According to HSE06, Pt3Si2 (P-3m1) has a calculated energy gap of 0.00 eV. At the r²SCAN+rVV10 level, As₃P (P1̄) shows a cell volume per atom of 22.7 Å³/atom. According to PET-OMat-S (machine-learned potential), RbAg2AuS2 (C2/m) (+0.8% biaxial strain in the (010) plane) has a cell volume per atom of 31.2 Å³/atom. According to HISS+SOC, CaYAgSe₃ (Cmcm) has a calculated direct band gap of 2.668 eV.